DFT results

formula & functional & distance to the closest Pt atom at the energetically most favorable site [Å] & Δz from the clean surface's topmost atom, at the most stable binding site [Å] & Bader charge at the lowest-energy site [e] & Hirshfeld spin moment (absolute value) of the adsorbed atom at its global-minimum adsorption site [Bohr magnetons] \\
\hline
Si/Pt(100) (single adatom) & r2SCAN+rVV10 & 2.30 & 1.08 & 1.63 & 0.00 \\